Calculated properties

Within Tersoff (force field), orthorhombic ordered Si0.5Ge0.5 in Pmma, no. 51 is found to have an energy relative to the ordered P4322 structure of -0.167 meV atom⁻¹.